Calculated properties

interstitial H near the interface of pseudomorphic Al0.25Ga0.75N on GaN(0001), 0.1 Å into the Al0.25Ga0.75N from interface 2, the N face, (000-1), of GaN against Al0.25Ga0.75N, bonded to 1 Ga + 1 N at charge +1, bonded to 1 Al + 2 Ga at charge -1
functional: TASK
remark: one site in one model; one charge is only metastable; its depth differs with its charge; the same calculation in HSE06 missed its lab check
transition level above valence band of GaN (+1/0): 3.29 eV

vacant O site near the boundary between Al₂O₃ and GaN(0001), GaN(0001̄)/a-Al₂O₃, N face, interface 2, 1.7 Å into a-Al₂O₃, site coordinated by 3 Al
functional: hybrid DFT (HSE06)
remark: one site in one model; the defect moves or rebonds away from this site; a lower structure may be missing; this method missed its lab check
transition level above valence band of GaN (+2/0): 2.30 eV
transition level below conduction band of GaN (+2/0): 0.91 eV
transition level above valence band of amorphous Al2O3 (+2/0): 3.56 eV
transition level below conduction band of amorphous Al2O3 (+2/0): 1.88 eV

interstitial H near the interface of SiO₂ with GaN of either polarity, z = 3.6 Å into the a-SiO₂ from interface 2, GaN N face (0001̄) against amorphous SiO₂, coordination 1 O (q = +1) and 1 Ga (q = -1)
functional: DFT (r2SCAN)
remark: one site in one model; one charge is only metastable; includes a wider rearrangement of the stack; the same calculation in HSE06 missed its lab check
transition level above valence band of GaN (+1/-1): 2.48 eV

interstitial H near the interface of Si3N4 on the polar faces of GaN, 0.0 Å into the amorphous Si3N4 from interface 2, the N face, (000-1), of GaN against Si3N4, bonded to 1 N at charge +1, bonded to 1 N at charge -1
functional: TASK
remark: one site in one model; the defect moves or rebonds away from this site; the H stays a proton, with its electrons on the stack's own atoms; the same calculation in HSE06 missed its lab check
transition level above valence band of GaN (+1/-1): 1.70 eV